DFT results

compound	case	theory	remark	reaction threshold energy from thermochemistry at 0 K [eV]
gas-phase dissociative electron attachment e⁻ + SnMe3(NMe2) → SnMe2(NMe2) + CH3⁻	-	ωB97M-V//ωB97X-D3(BJ)	not checked against measurements	2.78
the gas-phase dissociative ionization e⁻ + Ga(hfac) → Ga + hfac⁺ (rearranged) + 2 e⁻	hfac: hexafluoroacetylacetonato	ωB97M-V//ωB97X-D3(BJ)	not checked against measurements	14.56
gas-phase DEA reaction SnClBr + e⁻ → SnBr + Cl⁻	-	ωB97M-V//ωB97X-D3(BJ)	not checked against measurements	0.29
gas-phase dissociative ionization e⁻ + InH(NMe2) → In(NMe2)⁺ + H + 2 e⁻	-	PBE0-D3(BJ)//ωB97X-D3(BJ)	not checked against measurements	7.81
the gas-phase dissociative electron attachment e⁻ + LaI2(OH) → LaI(OH) + I⁻	-	ωB97M-V//ωB97X-D3(BJ)	not checked against measurements	1.02
the gas-phase dissociative ionization e⁻ + HfF3(OH) → HfF3 + OH⁺ + 2 e⁻	-	CCSD(T)//ωB97X-D3(BJ)	not checked against measurements	18.74
dissociative electron attachment to gas-phase SnF(OH)3 forming OH⁻ and SnF(OH)2	-	PBE0-D3(BJ)//ωB97X-D3(BJ)	not checked against measurements	1.96
gas-phase ion-pair dissociation e⁻ + AlF2Cl → AlF2⁺ + Cl⁻ + e⁻	-	B2GP-PLYP-D3(BJ)//ωB97X-D3(BJ)	not checked against measurements	10.07
the gas-phase ion-pair formation e⁻ + SiCl3(OiPr) → SiCl2(OiPr)⁺ + Cl⁻ + e⁻	-	B2GP-PLYP-D3(BJ)//ωB97X-D3(BJ)	not checked against measurements	8.24
gas-phase dissociative electron attachment e⁻ + InH3(NMe3) → InH2(NMe3)⁻ + H	-	PBE0-D3(BJ)//ωB97X-D3(BJ)	not checked against measurements	2.21
gas-phase dissociative ionization e⁻ + CoCp(CO)(PH3) → CoCp(CO)⁺ + PH3 + 2 e⁻	-	ωB97M-V//ωB97X-D3(BJ)	not checked against measurements; the double hybrid and the other functionals disagree; a ground state's spin is unsure	7.90
dissociative electron attachment to gas-phase ZrH4 yielding ZrH3⁻ + H	-	PBE0-D3(BJ)//ωB97X-D3(BJ)	not checked against measurements; a ground state's spin is unsure	2.16
O-atom loss on electron ionization of gaseous IrOBr (products: IrBr⁺ + O + 2 e⁻)	-	ωB97M-V//ωB97X-D3(BJ)	not checked against measurements; unsure, as CCSD(T) disagrees	13.71
the gas-phase dissociative ionization e⁻ + ReO3H → ReO3⁺ + H + 2 e⁻	-	ωB97M-V//ωB97X-D3(BJ)	not checked against measurements	14.19
gas-phase DEA reaction CH2FCN + e⁻ → CHFCN + H⁻	parent molecule: fluoroacetonitrile	PBE0-D3(BJ)//ωB97X-D3(BJ)	not checked against measurements	3.10
gas-phase dissociative ionization e⁻ + MoMeCl → MoMe⁺ + Cl + 2 e⁻	-	B2GP-PLYP-D3(BJ)//ωB97X-D3(BJ)	not checked against measurements	11.31